At the r2SCAN level, CeCm4O10 (I4/mmm) shows a ρλ along the worst axis of 70.8 ×10⁻¹⁶ Ω m² and a transport spin polarization Pt of 100 %.
According to r2SCAN, orthorhombic Sc3IrGaAl2Ge2 (Amm2) has a ρλ along the worst axis of 36.6 ×10⁻¹⁶ Ω m².
At the r2SCAN level, tetragonal Fe8N (I4/mmm) shows a ρλ along the worst axis of 22.2 ×10⁻¹⁶ Ω m² and a transport spin polarization Pt of -20 %.
At the r2SCAN+rVV10 level, HgAsP (Cm) shows a ρλ along the worst axis of 75.7 ×10⁻¹⁶ Ω m².
According to r2SCAN, LaSc2Pd4Al (R-3m) has a ρλ along the worst axis of 21.8 ×10⁻¹⁶ Ω m².
According to r2SCAN, tetragonal Ca2MgAg (P4/mmm) has a ρλ along the worst axis of 11.8 ×10⁻¹⁶ Ω m².
According to r2SCAN, orthorhombic TaNb6Pt (Amm2) has a ρλ along the worst axis of 13.4 ×10⁻¹⁶ Ω m².
At the r2SCAN level, tetragonal Sr2MgPt4Ge3 (P-4m2) shows a ρλ along the worst axis of 22.7 ×10⁻¹⁶ Ω m².
At the r2SCAN level, tetragonal YRu2As2 (I4/mmm) shows a ρλ along the worst axis of 24.1 ×10⁻¹⁶ Ω m².
At the r2SCAN level, Bi2GaO5 (C2/c) shows a ρλ along the worst axis of 560 ×10⁻¹⁶ Ω m².
According to r2SCAN, hexagonal MgRh6Sb4 (P-6m2) has a ρλ along the worst axis of 25.6 ×10⁻¹⁶ Ω m².
According to r2SCAN, tetragonal Ca3Rh2Ag (P4/mmm) has a ρλ along the worst axis of 23.0 ×10⁻¹⁶ Ω m².